{"compound": "DyCu4In3O8", "space_group": "R-3m", "system": "temperature: 300, grain: 50", "method": "Boltzmann equation in the hybrid HSE06", "mean width of the phonons, as a share of their frequency, at 300 K by the Boltzmann equation in HSE06 [%]": 1.40, "mean lattice thermal conductivity in HSE06 at 300 K in grains of 50 nm [W/(m K)]": 6.2}
{"compound": "(NH4)2K10NaZn6RhF28", "space_group": "P1", "method": "r2SCAN+rVV10", "energy above competing phases [meV/atom]": 36}
{"compound": "molybdenum technetium silicide Mo2TcSi", "space_group": "P42/mmc", "system": "spin-orbit: if heavy", "method": "r2SCAN with the coupling to phonons", "Sommerfeld coefficient γ in r2SCAN, with any correction for spin-orbit coupling [mJ/(mol K²)]": 8.47}
{"compound": "cobalt aluminum rhodium sulfide Co2AlRh3S8", "space_group": "R-3m", "method": "HSE06, on the structure from r2SCAN+rVV10", "electronic permittivity in HSE06": 10.22}
{"compound": "ruthenium osmium silicide Ru3OsSi4", "space_group": "R-3m", "method": "r²SCAN", "volume [Å³/atom]": 12}
{"compound": "scandium zirconium nitride ScZr2N2", "space_group": "Immm", "method": "r²SCAN", "resistivity at 300 K of a square wire 8 nm wide in r2SCAN, with any correction for spin-orbit coupling [μΩ cm]": 38.9, "Drude lifetime of the electrons at 300 K in r2SCAN, with any correction for spin-orbit coupling [fs]": 6.6, "phonon-limited resistivity at 77 K by Ziman's formula [μΩ cm]": 3.40, "plasma energy in r2SCAN, with any correction for spin-orbit coupling [eV]": 4.33, "rise of the phonon-limited resistivity with temperature at 300 K in r2SCAN, with any correction for spin-orbit coupling [% per K]": 0.428, "ratio of the highest to the lowest resistivity by direction in r2SCAN, with any correction for spin-orbit coupling": 1.63}
{"compound": "Mg2CdSeS2", "space_group": "Cmc21", "method": "r2SCAN+rVV10", "shear modulus [GPa]": 18, "Young's modulus [GPa]": 48}
{"compound": "Co-Ni compound CoNi4", "space_group": "I4/m", "method": "GGA-PBEsol", "phonon-limited resistivity at 300 K along the best direction [μΩ cm]": 1.89, "mean spin polarisation of a current that phonons alone scatter [%]": 92, "size of the mean spin polarisation of a current that phonons alone scatter [%]": 92, "largest spin polarisation along any direction of a current that phonons alone scatter [%]": 92}
{"compound": "silver gallium telluride AgGa3Te5", "space_group": "R3", "method": "HSE", "calculated least direct gap [eV]": 1.59}
{"compound": "thallium aluminum telluride TlAlTe2", "space_group": "I4/mcm", "method": "r²SCAN", "volume [Å³/atom]": 32}
{"compound": "α-GeS", "method": "r2SCAN+D4", "shear modulus [GPa]": 23, "Young's modulus [GPa]": 54}
{"compound": "silver zinc tin telluride Ag2ZnSnTe4", "space_group": "I-4", "method": "HSE", "calculated band gap [eV]": 0.8}
{"compound": "magnesium tungsten oxide Mg2W3O8", "space_group": "P63mc", "system": "temperature: 300", "method": "Boltzmann equation in r2SCAN", "mean lattice thermal conductivity in r2SCAN at 300 K [W/(m K)]": 19.8, "lattice thermal conductivity in its worst direction at 300 K by the Boltzmann equation in r2SCAN [W/(m K)]": 11.34, "ratio of the best direction's lattice thermal conductivity to the worst's at 300 K by the Boltzmann equation in r2SCAN": 2.11, "mean width of the phonons, as a share of their frequency, at 300 K by the Boltzmann equation in r2SCAN [%]": 0.72, "share of the lattice thermal conductivity that is tunnelling between modes at 300 K by the Boltzmann equation in r2SCAN [%]": 1.28}
{"compound": "nickel vanadium selenide NiV2Se6", "space_group": "C2/m", "method": "r²SCAN", "shear modulus [GPa]": 16, "Young's modulus [GPa]": 40}
{"compound": "AlSi3Te6", "space_group": "P312", "method": "r2SCAN+D4", "volume [Å³/atom]": 29}
{"compound": "bismuth indium sulfide BiInS3", "space_group": "Pnma", "method": "r²SCAN", "shear modulus [GPa]": 18, "Young's modulus [GPa]": 47}
{"compound": "NaLiB2C2", "space_group": "Pbam", "method": "r²SCAN", "shear modulus [GPa]": 113, "Young's modulus [GPa]": 266}
{"compound": "copper silver zinc silicide Cu2Ag6Zn3Si2", "space_group": "Cmmm", "method": "r²SCAN", "volume [Å³/atom]": 15}
{"compound": "LiNiCr(PO4)2", "space_group": "Pc", "method": "Boltzmann equation in r2SCAN+U", "remark": "without scattering by spins", "ratio of the best direction's lattice thermal conductivity to the worst's at 300 K by the Boltzmann equation in r2SCAN+U": 1.26, "lattice thermal conductivity in its worst direction at 300 K by the Boltzmann equation in r2SCAN+U [W/(m K)]": 6.90, "mean lattice thermal conductivity in r2SCAN+U at 300 K [W/(m K)]": 7.70}
{"compound": "fluorite-type CoSi2", "space_group": "Fm-3m", "system": "gap: HSE06", "method": "an index that was given by hand", "remark": "with an index that was given by hand", "mask's difference in best focus between two pitches [nm]": 12.9, "thickness for an optical density of 3 at 193 nm [nm]": 36, "contrast of the mask's dense lines [%]": 90.6, "film's refractive index n at 193 nm": 1.11, "film's extinction coefficient k at 193 nm": 3.02}
{"compound": "Ni-Zn-Al compound NiZnAl4", "space_group": "P4/nbm", "method": "r²SCAN", "net magnetic moment [μB/atom]": 0.0}
{"compound": "AgAl3Sb2Te2", "space_group": "P-4m2", "system": "temperature: 300", "method": "Boltzmann equation in the hybrid HSE06", "mean lattice thermal conductivity at 300 K by the Boltzmann equation in HSE06 [W/(m K)]": 4.19, "lattice thermal conductivity in its worst direction at 300 K by the Boltzmann equation in HSE06 [W/(m K)]": 1.93, "ratio of the best direction's lattice thermal conductivity to the worst's at 300 K by the Boltzmann equation in HSE06": 2.75, "mean width of the phonons, as a share of their frequency, at 300 K by the Boltzmann equation in HSE06 [%]": 1.36, "share of the lattice thermal conductivity that is tunnelling between modes at 300 K by the Boltzmann equation in HSE06 [%]": 1.50}
{"compound": "Li3LuAt6", "space_group": "C2", "method": "r2SCAN+rVV10", "volume [Å³/atom]": 35}
{"compound": "ordered Ba0.75Sr0.25Si", "space_group": "Pmm2", "method": "r²SCAN", "net magnetic moment [μB/atom]": 0.0}
{"compound": "thortveitite (Sc2Si2O7)", "space_group": "C2/m", "system": "gap: G0W0", "method": "the Bethe-Salpeter equation (on r2SCAN's bands)", "binding energy of the lowest singlet exciton by the Bethe-Salpeter equation [eV]": 1.361, "separation of the lowest singlet from the first that isn't dark [meV]": 0.000, "height of the lowest singlet exciton above the lowest triplet [meV]": 50.0}
{"compound": "Tl2O", "space_group": "R-3m", "method": "HSE06 with spin-orbit coupling where it matters", "mean electron effective mass [m_e]": 0.19}
{"compound": "V-Co-Sn compound VCoSn2", "space_group": "Pnma", "method": "a learned potential, on a structure that the potential relaxed and DFT didn't", "volume by a learned potential, on a structure that it relaxed and DFT didn't [Å³ per atom]": 17.46, "formation energy by a learned potential, on a structure that it relaxed and DFT didn't [eV per atom]": 0.169, "energy above rivals by a learned potential, on a structure that it relaxed and DFT didn't [meV per atom]": 330}
{"compound": "Cu4Mn13Al11Te32", "space_group": "P-4", "method": "r2SCAN+rVV10", "bulk modulus [GPa]": 40}
{"compound": "samarium vanadium oxide Sm2VO5", "space_group": "Pnma", "method": "r2SCAN+U", "shear modulus [GPa]": 65, "Young's modulus [GPa]": 168}
{"compound": "AgMgBe2AlTe5", "space_group": "P1", "method": "r2SCAN+rVV10", "net magnetic moment [μB/atom]": 0.0}
{"compound": "Li2LuScCO2", "space_group": "P21/m", "method": "r²SCAN", "static dielectric constant": 44}
{"compound": "zirconium tin oxide ZrSnO4", "space_group": "Cmmm", "method": "HSE", "calculated band gap [eV]": 3.9}